PBE spin-spin tensor gives NV⁻ in diamond at (+1.5, +1.5, +1.5)% strain a longitudinal zero-field splitting of 2834 MHz.
HSE06 predicts that hBN with C on B(0,-1) B(0,0) B(2,1) N(0,-1) N(0,1) N(1,0) at (+1, +1)% strain has a total Huang–Rhys factor S of 3.31, a permanent dipole difference of the optical transition of 16.9 D and a triplet-state energy of 1.31 eV.